Computed values

| crystal | space group | method | result |
|---|---|---|---|
| In3GaS3Se3 | R3 | PBEsol | polycrystalline shear modulus in the Voigt-Reuss-Hill approximation 20.22 GPa; E_Hill 55.55 GPa; C11 113.3 GPa; C12 70.44 GPa; C13 47.64 GPa; C33 104.9 GPa |
| Ga2Al2Sb3As | Pmm2 | PET-OMat-S (machine-learned potential) | polycrystalline shear modulus in the Voigt-Reuss-Hill approximation 30.56 GPa; E_Hill 76.03 GPa; Poisson's ratio (Voigt–Reuss–Hill average) 0.244; theoretical Vickers hardness (H_v, empirical model) 4.614 GPa; longitudinal wave velocity of the polycrystalline aggregate 4.419 km s⁻¹; polycrystalline transverse sound velocity 2.571 km s⁻¹ |
| ScInS2 | R-3m | PET-MAD-S 1.6+D3(BJ) (machine-learned potential) | polycrystalline shear modulus in the Voigt-Reuss-Hill approximation 29.20 GPa; E_Hill 74.02 GPa; C11 96.97 GPa; C12 23.97 GPa; C13 31.85 GPa; C33 110.6 GPa |
| Zr2WNi | P4/mmm | SevenNet-l3i5 (machine-learned potential) | polycrystalline shear modulus in the Voigt-Reuss-Hill approximation 25.89 GPa; E_Hill 73.71 GPa; C11 200.4 GPa; C12 126.4 GPa; C13 149.9 GPa; C33 194.5 GPa |
| In5N2AsSb2 | Cm | PET-MAD-S 1.6 (machine-learned potential) | polycrystalline shear modulus in the Voigt-Reuss-Hill approximation 27.57 GPa; E_Hill 72.70 GPa; Poisson's ratio (Voigt–Reuss–Hill average) 0.318; longitudinal wave velocity of the polycrystalline aggregate 4.061 km s⁻¹; polycrystalline transverse sound velocity 2.096 km s⁻¹; Θ_D (elastic) 241.0 K |
| Zn4STe3 | P3m1 | Stillinger-Weber (force field) | polycrystalline shear modulus in the Voigt-Reuss-Hill approximation 28.88 GPa; E_Hill 76.76 GPa; C11 127.2 GPa; C12 64.28 GPa; C13 47.80 GPa; C33 105.5 GPa |
| Sc2Pt4ZnCd | Cmmm | MACE-MPA-0 (machine-learned potential) | polycrystalline shear modulus in the Voigt-Reuss-Hill approximation 57.43 GPa; E_Hill 153.4 GPa; frequency of the highest optical mode at Γ in the computed cell 255.1 cm^-1; ΔH_mix relative to ScPt2Zn (I4/mmm) and ScPt2Cd (I4/mmm) 6.687 meV atom⁻¹; Poisson's ratio (Voigt–Reuss–Hill average) 0.336; longitudinal wave velocity of the polycrystalline aggregate 4.230 km s⁻¹ |
| Mg4Zn4Se3S5 | P1 | PET-OMat-S+D3(BJ) (machine-learned potential) | polycrystalline shear modulus in the Voigt-Reuss-Hill approximation 21.42 GPa; E_Hill 57.63 GPa; frequency of the highest optical mode at Γ in the computed cell 366.0 cm^-1; ΔH_mix relative to MgZnS2 (Pna21) and MgZnSe2 (Pna21) 1.236 meV atom⁻¹; Poisson's ratio (Voigt–Reuss–Hill average) 0.345; longitudinal wave velocity of the polycrystalline aggregate 5.048 km s⁻¹ |
| B4AsBi3 | I-42m | PET-OMAD-S (machine-learned potential) | polycrystalline shear modulus in the Voigt-Reuss-Hill approximation 54.47 GPa; E_Hill 135.3 GPa; C11 139.7 GPa; C12 60.67 GPa; C13 62.21 GPa; C33 136.7 GPa |
| LiRhS2 | P-3m1 | PET-OMat-S (machine-learned potential) | polycrystalline shear modulus in the Voigt-Reuss-Hill approximation 40.21 GPa; E_Hill 102.2 GPa; C11 163.2 GPa; C12 51.51 GPa; C13 41.33 GPa; C33 97.90 GPa |
| ZrTi3Ag4In4 | P-43m | PBEsol | polycrystalline shear modulus in the Voigt-Reuss-Hill approximation 36.35 GPa; E_Hill 97.33 GPa; frequency of the highest optical mode at Γ in the computed cell 218.1 cm^-1; ΔH_mix relative to ZrAgIn (F-43m) and TiAgIn (F-43m) 7.404 meV atom⁻¹; Poisson's ratio (Voigt–Reuss–Hill average) 0.339; longitudinal wave velocity of the polycrystalline aggregate 4.462 km s⁻¹ |
| LaY2Cd | P4/mmm | PET-MAD-S 1.6 (machine-learned potential) | polycrystalline shear modulus in the Voigt-Reuss-Hill approximation 20.54 GPa; E_Hill 53.00 GPa; C11 62.78 GPa; C12 33.68 GPa; C13 33.86 GPa; C33 51.99 GPa |
| In4PN2Sb | Pm | PET-OMAD-S (machine-learned potential) | polycrystalline shear modulus in the Voigt-Reuss-Hill approximation 30.71 GPa; E_Hill 81.37 GPa; frequency of the highest optical mode at Γ in the computed cell 490.8 cm^-1; ΔH_mix relative to In4N3Sb (Pmm2) and In4P3Sb (Pmm2) 21.47 meV atom⁻¹; Poisson's ratio (Voigt–Reuss–Hill average) 0.325; longitudinal wave velocity of the polycrystalline aggregate 4.355 km s⁻¹ |
| V6AlSn | Amm2 | PET-OMat-S (machine-learned potential) | polycrystalline shear modulus in the Voigt-Reuss-Hill approximation 61.88 GPa; E_Hill 163.3 GPa; Poisson's ratio (Voigt–Reuss–Hill average) 0.320; longitudinal wave velocity of the polycrystalline aggregate 6.047 km s⁻¹; polycrystalline transverse sound velocity 3.114 km s⁻¹; Θ_D (elastic) 424.0 K |
| KNaS | P63/mmc | MACE-MPA-0 (machine-learned potential) | polycrystalline shear modulus in the Voigt-Reuss-Hill approximation 15.53 GPa; E_Hill 38.11 GPa; C11 56.46 GPa; C12 21.76 GPa; C13 13.14 GPa; C33 23.74 GPa |
| Pd5AgSe | P4/mmm | HSE06 | polycrystalline shear modulus in the Voigt-Reuss-Hill approximation 42.54 GPa; E_Hill 116.0 GPa; C11 185.1 GPa; C12 134.2 GPa; C13 109.1 GPa; C33 196.8 GPa |